Computed values

Crystal	Symmetry	Theory	Remark	Result
GeSi9	I-4	HSE06+D3	-	volume per atom 19.8 Å3/atom
monoclinic palladium telluride PdTe5	P2/m	r²SCAN+rVV10	-	compression modulus 42 GPa
monoclinic CsTeO2F	P2_1/c	a fit to the RPA's screening (on r²SCAN's bands)	-	screening parameter 1.27 Å⁻¹
triclinic Ni5OF8	P-1	r²SCAN+U	-	magnetic moment per atom 0.00 μ_B/atom
triclinic magnesium niobium oxide MgNbO3	P-1	r²SCANh	-	magnetic moment per atom 0.00 μ_B/atom
triclinic RbMg6(BF4)F12	P-1	DFT (r2SCAN)	-	volumetric mass density 3.22 g/cc; decomposition energy (negative if stable) 37 meV/atom; cohesive energy per atom 4.96 eV/atom
Be2Ga5P5Se2	Pmn21	HSE06 with spin-orbit coupling where it matters, at 300 K	-	hole density-of-states effective mass (HSE06) 0.56 m_e
rhombohedral Li3Ga4SbTe6	R3	hybrid DFT (HSE06)	-	calculated minimum direct band gap 2.05 eV; calculated band-gap energy (incl. SOC) 1.75 eV
orthorhombic Cs2Sr2TiNb2O10	Fmm2	DFT (r2SCAN)	-	magnetic moment per atom 0.00 μ_B/atom
Bi(TeO3)Cl	Pnma	r²SCAN+D4	-	volumetric mass density 6.31 g/cc; decomposition energy (negative if stable) 34 meV/atom
tetragonal intermetallic Na4CaPd15	P4/mmm	DFT (r2SCAN)	the magnetic order is undecided	largest atom-resolved magnetic moment 0.19 Bohr magnetons; net magnetization 0.08 T; Fermi-level spin polarization magnitude 4 %; energy of the lowest non-ferromagnetic order relative to the ferromagnetic state 1 meV per magnetic atom
cubic magnesium copper silicide Mg6Cu16Si7	Fm-3m	DFT (r2SCAN)	-	magnetic moment per atom 0.00 μ_B/atom